DFT results

Within PBEsol, Mn2SSe in P-6m2 (at 5 GPa) is found to have a mean Fermi velocity of 2.386 10⁵ m/s and a largest spin moment on one atom of 2.808 μB.

Within rVV10, niobium molybdenum sulfide (NbMoS4) in No. 8 (remark: without LO-TO splitting) is found to have a highest zone-center phonon frequency of 377 cm-1.

Within rev-vdW-DF2, Ge2 Si1 in No. 156 is found to have a volume of 22.6 Å³/atom.

AlIn3P4 in P-43m was studied in PET-OMat-S (machine-learned potential), where its formation energy equals -0.32 eV/atom.

vanadium chromium hydride (VCrH) in No. 8 (+4.5% (001) biaxial strain) was studied in PBE, where its lattice constant a equals 4.529 Å, its lattice constant b equals 3.008 Å, its lattice constant c equals 4.202 Å, its density equals 6.078 g/cm³, its mean distance to the nearest neighbour equals 1.773 Å and its shortest distance from Cr to its first shell of neighbours equals 1.746 Å.

In2 N1 P1 in No. 156 (shear strain of +3% between the [1-100] and [0001] directions) was studied in WC, where its theoretical band gap equals 0.00 eV.

Nb1 S2 Se2 W1 in No. 187 was studied in PBE, where its density of states within about 0.2 eV of the Fermi level equals 0.469 states/eV per atom.

Ge1 Rb2 Se3 in No. 12 (+3% (001) biaxial strain, out-of-plane dimension fixed) was studied in LAK, where its theoretical smallest direct gap equals 2.106 eV.

Within PBEsol, Hf2ZrNbS8 in P-4m2 is found to have a volume of 19.3 Å³/atom.

ordered Zr0.2Ti0.8N in No. 87 (-1% (001) biaxial strain) was studied in PBEsol, where its volume equals 9.7 Å³/atom.

Ge11Si in Cm was studied in LDA (remark: doubtful: it includes the strain energy of another functional's geometry), where its formation energy equals 0.01 eV/atom.

Within PBEsol, SnGe3Te4 in Cm (+2.4% biaxial strain in the (001) plane) is found to have a longest distance from Ge to its first shell of neighbours of 3.253 Å and a strain normal to the (001) plane of -1.932 %.

A sheet of GeSSe (+4% biaxial strain in its plane) was studied in PBE+D3(BJ)-ATM+SOC (remark: doubtful), where its electron affinity equals 6.09 eV.

zirconium tantalum carbide (ZrTa4C5) in No. 166 (-1.5% (0001) biaxial strain) was studied in PBEsol, where its density of states within about 0.2 eV of the Fermi level equals 0.282 states/eV per atom, its energy relative to the unstrained cell equals 10.06 meV/atom and its mean in-plane stress, positive in tension equals -9.477 GPa.

Within r2SCAN, calcium palladium arsenide (CaPd2As2) in No. 139 (remark: doubtful: it includes the strain energy of another functional's geometry) is found to have a formation energy of -0.79 eV/atom.

Within PBE, 3R-YCuO2 is found to have a lattice constant a of 3.555 Å, a lattice constant c of 17.12 Å, a density of 4.902 g/cm³ and a mean distance to the nearest neighbour of 1.944 Å. Measurements on it find a = 3.533, c = 17.136 Å (delafossite).

Within HSE06@PBE, zinc-blende ZnS in No. 216 ([110] axis strained by -2.4%, remaining dimensions unchanged) is found to have a theoretical band gap of 3.16 eV. Measurements on unstrained ZnS (cubic, F-43m) find a band gap of 3.67 eV (298 K).

Within LDA, the Zr-Cr-Mn-Os compound ZrCrMnOs in No. 119 (remark: doubtful) is found to have a net magnetic moment of 0.20 μB/atom.

Within PBE, HfSn3O8 in P-4m2 (on the lattice of HfZr3O8) is found to have a theoretical smallest direct gap of 1.534 eV.

Hf1 Mg4 N8 Si2 Sn1 in No. 1 was studied in HSE06@PBE, where its theoretical smallest direct gap equals 4.162 eV.

tantalum titanium carbide (Ta5TiC6) in No. 12 (-1.2% (001) biaxial strain) was studied in SevenNet-0 (machine-learned potential), where its volume equals 11.0 Å³/atom.

Within PBEsol, Hf2CH in No. 166 is found to have a density of states within about 0.2 eV of the Fermi level of 0.484 states/eV per atom and a mean Fermi velocity of 4.392 10⁵ m/s.

Within PET-OMAD-S (machine-learned potential), Hg5SeTe4 in I4/mmm is found to have a formation energy of -0.07 eV/atom.

Within PBE, ZnSiO3 (zinc metasilicate) in No. 155 (-1% (0001) biaxial strain) (remark: doubtful) is found to have a hole mass (harmonic mean over directions) of 1.311 m_e.